Computed values

At the r²SCAN+rVV10 level, a cluster of 3 Pt atoms on the clean (100) surface of distorted cubic TaN (most stable structure located, not reacted with the substrate) (remark: this method missed its lab check; the program warned about an electronic state; the slab's magnetism may be an artefact; a soft, vacancy-free slab, unlike the real crystal) shows a −E_form per atom of the adsorbed cluster, relative to isolated adatoms (positive = stable) of 0.55 eV. According to HSE06+D3(BJ)//r²SCAN+rVV10, Sb_4 on fully CH₃-terminated Si(111) (one CH₃ on each top Si atom) (most stable structure located, not reacted with the substrate) (remark: the same calculation in r2SCAN+rVV10 missed its lab check) has a −E_form per atom of the adsorbed cluster, relative to isolated adatoms (positive = stable) of 2.22 eV, a binding energy per atom relative to free atoms (positive = bound) of 2.43 eV and a dissociation energy into adsorbed 2-atom and 2-atom clusters of 3.42 eV. According to rev-vdW-DF2, a supported Ti_6 cluster on a single layer of MoS₂ (most stable structure located, not reacted with the substrate) (remark: the same calculation in r2SCAN+rVV10 missed its lab check; rests on an intact structure that is metastable against reacting with the surface) has a −E_form per atom of the adsorbed cluster, relative to isolated adatoms (positive = stable) of 1.36 eV, a single-atom removal energy, referenced to an isolated adatom on the surface of 1.45 eV, an excess energy per atom relative to the bulk metal of 1.31 eV, a binding energy per atom relative to free atoms (positive = bound) of 4.08 eV, a dissociation energy into adsorbed 4-atom and 2-atom clusters of 1.95 eV and a dissociation energy into adsorbed 3-atom and 3-atom clusters of -0.10 eV. At the PBEsol level, a 5-atom Mo cluster on α-cristobalite SiO2(101) with 4.9 F per nm² (lowest form found, unreacted with the surface) (remark: the same calculation in r2SCAN+rVV10 missed its lab check; rests on an intact structure that is metastable against reacting with the surface; a cluster changed between flat and heaped in this method; the flat form may be barely stable, or a saddle; its magnetic state differs between methods) shows a −E_form per atom of the adsorbed cluster, relative to isolated adatoms (positive = stable) of 3.82 eV, a single-atom removal energy, referenced to an isolated adatom on the surface of 5.18 eV, an excess energy per atom relative to the bulk metal of 3.24 eV, a binding energy per atom relative to free atoms (positive = bound) of 3.88 eV and a dissociation energy into adsorbed 3-atom and 2-atom clusters of 5.87 eV. According to PBEsol, Mo6 cluster on Cu(111) (most stable structure located, not reacted with the substrate) (remark: the same calculation in r2SCAN+rVV10 missed its lab check; a larger cell may hold a lower, longer shape; rests on an intact structure that is metastable against reacting with the surface) has a −E_form per atom of the adsorbed cluster, relative to isolated adatoms (positive = stable) of 2.40 eV, a single-atom removal energy, referenced to an isolated adatom on the surface of 3.39 eV, an excess energy per atom relative to the bulk metal of 1.85 eV, a binding energy per atom relative to free atoms (positive = bound) of 5.27 eV, a dissociation energy into adsorbed 4-atom and 2-atom clusters of 2.14 eV and a dissociation energy into adsorbed 3-atom and 3-atom clusters of 2.02 eV. According to PBEsol, Ru ad-cluster of 3 atoms on Ru(0001) (most stable structure located, not reacted with the substrate) (remark: the same calculation in r2SCAN+rVV10 missed its lab check) has a −E_form per atom of the adsorbed cluster, relative to isolated adatoms (positive = stable) of 0.41 eV, a single-atom removal energy, referenced to an isolated adatom on the surface of 0.90 eV, an excess energy per atom relative to the bulk metal of 1.11 eV and a binding energy per atom relative to free atoms (positive = bound) of 6.65 eV. At the r²SCAN+rVV10 level, Co_3 cluster on the clean NiAl(110) surface (most stable structure located, not reacted with the substrate) (remark: this method missed its lab check) shows a −E_form per atom of the adsorbed cluster, relative to isolated adatoms (positive = stable) of 0.11 eV, a single-atom removal energy, referenced to an isolated adatom on the surface of 0.27 eV and a binding energy per atom relative to free atoms (positive = bound) of 3.75 eV. According to r²SCAN+rVV10, Cu2 cluster adsorbed on the clean (1̄11) surface of monoclinic HfO₂ (most stable structure located, not reacted with the substrate) (remark: this method missed its lab check) has a −E_form per atom of the adsorbed cluster, relative to isolated adatoms (positive = stable) of 0.82 eV, a single-atom removal energy, referenced to an isolated adatom on the surface of 1.65 eV, an excess energy per atom relative to the bulk metal of 1.64 eV and a binding energy per atom relative to free atoms (positive = bound) of 2.49 eV. At the rev-vdW-DF2 level, a 4-atom Mg cluster on graphene (lowest form found, unreacted with the surface) (remark: the same calculation in r2SCAN+rVV10 missed its lab check; a larger cell may hold a lower, longer shape) shows a −E_form per atom of the adsorbed cluster, relative to isolated adatoms (positive = stable) of 0.22 eV, a single-atom removal energy, referenced to an isolated adatom on the surface of 0.65 eV, an excess energy per atom relative to the bulk metal of 1.00 eV, a binding energy per atom relative to free atoms (positive = bound) of 0.37 eV and a dissociation energy into adsorbed 2-atom and 2-atom clusters of 0.74 eV. According to r²SCAN+rVV10, a 4-atom Ti cluster on bare WC(0001), ending in W (lowest form found, unreacted with the surface) (remark: this method missed its lab check) has a −E_form per atom of the adsorbed cluster, relative to isolated adatoms (positive = stable) of 0.06 eV, a single-atom removal energy, referenced to an isolated adatom on the surface of 0.06 eV, an excess energy per atom relative to the bulk metal of 0.12 eV, a binding energy per atom relative to free atoms (positive = bound) of 4.75 eV and a dissociation energy into adsorbed 2-atom and 2-atom clusters of 0.28 eV. According to PBEsol, a supported Mo_6 cluster on a single layer of WS₂ (most stable structure located, not reacted with the substrate) (remark: the same calculation in r2SCAN+rVV10 missed its lab check) has a −E_form per atom of the adsorbed cluster, relative to isolated adatoms (positive = stable) of 3.03 eV, an excess energy per atom relative to the bulk metal of 2.58 eV, a binding energy per atom relative to free atoms (positive = bound) of 4.54 eV, a dissociation energy into adsorbed 4-atom and 2-atom clusters of 5.37 eV and a dissociation energy into adsorbed 3-atom and 3-atom clusters of 6.24 eV. At the rev-vdW-DF2 level, Cu3 adsorbed on clean wurtzite ZnO(101̄0) (most stable structure located, not reacted with the substrate) (remark: the same calculation in r2SCAN+rVV10 missed its lab check) shows a −E_form per atom of the adsorbed cluster, relative to isolated adatoms (positive = stable) of 0.67 eV, a single-atom removal energy, referenced to an isolated adatom on the surface of 0.83 eV, an excess energy per atom relative to the bulk metal of 1.14 eV and a binding energy per atom relative to free atoms (positive = bound) of 2.46 eV. At the PBEsol level, a supported Sb_6 cluster on a single layer of WSe₂ (most stable structure located, not reacted with the substrate) (remark: the same calculation in r2SCAN+rVV10 missed its lab check) shows a −E_form per atom of the adsorbed cluster, relative to isolated adatoms (positive = stable) of 2.41 eV, a single-atom removal energy, referenced to an isolated adatom on the surface of 2.96 eV, a binding energy per atom relative to free atoms (positive = bound) of 2.65 eV, a dissociation energy into adsorbed 4-atom and 2-atom clusters of 1.47 eV and a dissociation energy into adsorbed 3-atom and 3-atom clusters of 2.86 eV. At the PBEsol level, Sb_4 cluster on the bare TiN(111) surface with Ti as the outermost layer (most stable structure located, not reacted with the substrate) (remark: the same calculation in r2SCAN+rVV10 missed its lab check; includes a change of the slab's own moment; the slab's magnetism may be an artefact) shows a −E_form per atom of the adsorbed cluster, relative to isolated adatoms (positive = stable) of 0.07 eV, a single-atom removal energy, referenced to an isolated adatom on the surface of 0.10 eV, a binding energy per atom relative to free atoms (positive = bound) of 5.11 eV and a dissociation energy into adsorbed 2-atom and 2-atom clusters of 0.16 eV. According to PBEsol, Zn5 cluster on W(110) (most stable structure located, not reacted with the substrate) (remark: the same calculation in r2SCAN+rVV10 missed its lab check) has a −E_form per atom of the adsorbed cluster, relative to isolated adatoms (positive = stable) of 0.23 eV, a single-atom removal energy, referenced to an isolated adatom on the surface of 0.35 eV, an excess energy per atom relative to the bulk metal of -0.47 eV, a binding energy per atom relative to free atoms (positive = bound) of 2.06 eV and a dissociation energy into adsorbed 3-atom and 2-atom clusters of 0.51 eV. At the r²SCAN+rVV10 level, Ti2 cluster on Ta(110) (most stable structure located, not reacted with the substrate) (remark: this method missed its lab check) shows a −E_form per atom of the adsorbed cluster, relative to isolated adatoms (positive = stable) of 0.11 eV, a single-atom removal energy, referenced to an isolated adatom on the surface of 0.21 eV, an excess energy per atom relative to the bulk metal of 0.16 eV and a binding energy per atom relative to free atoms (positive = bound) of 4.72 eV. At the r²SCAN+rVV10 level, a 2-atom Mo cluster on bare Si0.5Ge0.5(100), with buckled dimers (p(2×2)) (most stable structure located, not reacted with the substrate) (remark: this method missed its lab check; may include a change of the surface itself; an atom lies within the surface; rests on an intact structure that is metastable against reacting with the surface) shows a −E_form per atom of the adsorbed cluster, relative to isolated adatoms (positive = stable) of 0.48 eV and a single-atom removal energy, referenced to an isolated adatom on the surface of 0.95 eV. According to r²SCAN+rVV10, a 2-atom Ir cluster on bare tetragonal W2N(001), of the β-Mo2N type (lowest form found, including any reaction with the surface) (remark: this method missed its lab check; it reacts with the surface, and a lower structure may well be missing; the slab's magnetism may be an artefact; the surface is metastable, as it has a lower form) has a −E_form per atom of the adsorbed cluster, relative to isolated adatoms (positive = stable) of 0.01 eV, an excess energy per atom relative to the bulk metal of -0.17 eV and a binding energy per atom relative to free atoms (positive = bound) of 7.75 eV. At the RPBE level, Ru_4 cluster on the clean TiC(100) surface (most stable structure located, not reacted with the substrate) (remark: the same calculation in r2SCAN+rVV10 missed its lab check; a much lower form may have been missed) shows a −E_form per atom of the adsorbed cluster, relative to isolated adatoms (positive = stable) of 0.97 eV, an excess energy per atom relative to the bulk metal of 1.25 eV and a binding energy per atom relative to free atoms (positive = bound) of 4.73 eV. According to HSE06+D3(BJ)//r²SCAN+rVV10, the Mo_6 cluster on a 1T-HfS₂ monolayer (most stable structure located, not reacted with the substrate) (remark: the same calculation in r2SCAN+rVV10 missed its lab check; rests on an intact structure that is metastable against reacting with the surface) has a −E_form per atom of the adsorbed cluster, relative to isolated adatoms (positive = stable) of 0.27 eV, a binding energy per atom relative to free atoms (positive = bound) of 3.58 eV and a dissociation energy into adsorbed 4-atom and 2-atom clusters of 1.83 eV. According to PBEsol, a 4-atom Ru cluster on bare β-Si3N4(0001) (lowest form found, unreacted with the surface) (remark: the same calculation in r2SCAN+rVV10 missed its lab check; the surface is metastable, as it has a lower form) has a −E_form per atom of the adsorbed cluster, relative to isolated adatoms (positive = stable) of 0.28 eV, an excess energy per atom relative to the bulk metal of 1.35 eV, a binding energy per atom relative to free atoms (positive = bound) of 6.41 eV and a dissociation energy into adsorbed 2-atom and 2-atom clusters of 0.10 eV. According to RPBE, a 6-atom Ag cluster on bare ZrN(100) (lowest form found, unreacted with the surface) (remark: the same calculation in r2SCAN+rVV10 missed its lab check; a larger cell may hold a lower, longer shape; a cluster changed between flat and heaped in this method) has a −E_form per atom of the adsorbed cluster, relative to isolated adatoms (positive = stable) of 0.16 eV, an excess energy per atom relative to the bulk metal of 0.38 eV, a binding energy per atom relative to free atoms (positive = bound) of 1.63 eV, a dissociation energy into adsorbed 4-atom and 2-atom clusters of 0.58 eV and a dissociation energy into adsorbed 3-atom and 3-atom clusters of 0.96 eV. According to PBEsol, Pd_3 cluster on the clean GaN(101̄0) surface (most stable structure located, not reacted with the substrate) (remark: the same calculation in r2SCAN+rVV10 missed its lab check) has a −E_form per atom of the adsorbed cluster, relative to isolated adatoms (positive = stable) of 0.35 eV, a single-atom removal energy, referenced to an isolated adatom on the surface of 0.63 eV, an excess energy per atom relative to the bulk metal of 1.22 eV and a binding energy per atom relative to free atoms (positive = bound) of 3.23 eV. According to r²SCAN+rVV10, Ta4 cluster on Co(0001) (most stable structure located, not reacted with the substrate) (remark: this method missed its lab check) has a −E_form per atom of the adsorbed cluster, relative to isolated adatoms (positive = stable) of 0.41 eV, a single-atom removal energy, referenced to an isolated adatom on the surface of 0.79 eV, an excess energy per atom relative to the bulk metal of 1.33 eV, a binding energy per atom relative to free atoms (positive = bound) of 6.97 eV and a dissociation energy into adsorbed 2-atom and 2-atom clusters of 1.76 eV. At the HSE06+D3(BJ)//r²SCAN+rVV10 level, a 2-atom Ru cluster on monolayer h-BN (lowest form found, unreacted with the surface) (remark: the same calculation in r2SCAN+rVV10 missed its lab check) shows a −E_form per atom of the adsorbed cluster, relative to isolated adatoms (positive = stable) of 0.72 eV, a single-atom removal energy, referenced to an isolated adatom on the surface of 1.45 eV and a binding energy per atom relative to free atoms (positive = bound) of 1.49 eV. At the HSE06+D3(BJ)//r²SCAN+rVV10 level, a 2-atom Ni cluster on bare AlN(10-10) (lowest form found, unreacted with the surface) (remark: the same calculation in r2SCAN+rVV10 missed its lab check; the program warned about an electronic state) shows a −E_form per atom of the adsorbed cluster, relative to isolated adatoms (positive = stable) of 0.53 eV, a single-atom removal energy, referenced to an isolated adatom on the surface of 1.07 eV and a binding energy per atom relative to free atoms (positive = bound) of 3.02 eV. According to PBEsol, a supported Ir_6 cluster on a single layer of MoSe₂ (most stable structure located, not reacted with the substrate) (remark: the same calculation in r2SCAN+rVV10 missed its lab check; rests on an intact structure that is metastable against reacting with the surface) has a −E_form per atom of the adsorbed cluster, relative to isolated adatoms (positive = stable) of 1.71 eV, a single-atom removal energy, referenced to an isolated adatom on the surface of 2.53 eV and a dissociation energy into adsorbed 4-atom and 2-atom clusters of 4.20 eV. At the rev-vdW-DF2 level, a 2-atom Ru cluster on bare GaAs(110) (lowest form found, including any reaction with the surface) (remark: the same calculation in r2SCAN+rVV10 missed its lab check; an atom lies within the surface; it reacts with the surface, and a lower structure may well be missing) shows a −E_form per atom of the adsorbed cluster, relative to isolated adatoms (positive = stable) of 0.68 eV, an excess energy per atom relative to the bulk metal of 1.73 eV and a binding energy per atom relative to free atoms (positive = bound) of 5.43 eV.